Simulation summary

1. silicon carbide (F-43m, cubic), C recoil, primary knock-on atom with 4 bonds to Si, initial kinetic energy 27.1 eV, directed along [0.75 0.4 1], 54° from head-on with a bonded neighbor, aimed 1.0 Å wide of the C atom 2.9 Å ahead, one 184-atom simulation at 0 K: RPBE on r2SCAN geometries (remark: not checked against measurements) highest potential energy of any trajectory frame, referenced to the ideal crystal 21.52 eV
2. silicon (Fd-3m, cubic), Si recoil, 144-atom simulation box at 0 K, one trajectory at recoil energy 24.8 eV, 4 bonded Si neighbours, knock-on along [0.33 0.32 1] at 30° to the direction towards one of them, Si atom 2.0 Å forward along the recoil axis and 1.2 Å off it: DFT-r2SCAN (remark: not checked against measurements) highest potential energy of any trajectory frame, referenced to the ideal crystal 21.75 eV
3. silicon nitride, N recoil, β phase of Si<sub>3</sub>N<sub>4</sub>, site on a 3-fold axis coordinated by 3 Si, 182 atoms, T = 0 K, one 17.2 eV recoil event about 3° from the direction opposite one bonded neighbor, at 58° to a bond vector from the site and 92° to the c-axis, aimed 1.2 Å wide of the N atom 2.5 Å ahead: r2SCAN molecular dynamics PE at 292.62 fs, referenced to the perfect lattice 11.00 eV
4. alumina, Al recoil, corundum, PKA CN = 6 (O), N = 190 atoms, T = 0 K, impulse ~3° off [11-20] and 29° off a PKA→ligand vector, impact parameter b = 0.2 Å for the Al atom 4.8 Å ahead, one MD run with E<sub>PKA</sub> = 42.8 eV: r2SCAN molecular dynamics PE at 3.22 fs, referenced to the perfect lattice 4.76 eV, PE at 5.19 fs, referenced to the perfect lattice 11.92 eV, PE at 7.32 fs, referenced to the perfect lattice 13.55 eV, PE at 10.71 fs, referenced to the perfect lattice 14.24 eV, PE at 16.81 fs, referenced to the perfect lattice 21.24 eV, PE at 24.56 fs, referenced to the perfect lattice 21.90 eV
5. aluminum nitride (P6<sub>3</sub>mc, hexagonal), N recoil, wurtzite, coordinated by 4 Al, 192-atom supercell at 0 K, recoil direction about 3° from [000-1] and 3° from the direction to a bonded neighbor, impact parameter 0.1 Å with the Al atom 1.9 Å ahead, single trajectory at a recoil energy of 117 eV: RPBE on r2SCAN geometries (remark: not checked against measurements) highest potential energy of any trajectory frame, referenced to the ideal crystal 75.96 eV
6. SiGe (F-43m, cubic), Ge recoil, 144-atom simulation box at 0 K, one trajectory at recoil energy 20.6 eV, 4 bonded Si neighbours, knock-on along [1 0.08 0.09] at 55° to the direction towards one of them, Si atom 4.4 Å forward along the recoil axis and 1.4 Å off it: DFT-r2SCAN (remark: not checked against measurements) highest potential energy of any trajectory frame, referenced to the ideal crystal 17.07 eV